DFT results

We ran DFT-r2SCAN on a substitutional Ag atom in c-elemental silicon (defect charge of +1) (remark: rough, as its electronic state depends on the k-points) and found that its shortest Ag–Si interatomic distance is 2.41 Å, its Ag–Si distance (2nd to 3rd nearest Si atoms) is 2.46 Å and its separation between silver and its 4th closest neighboring silicon atom is 2.50 Å.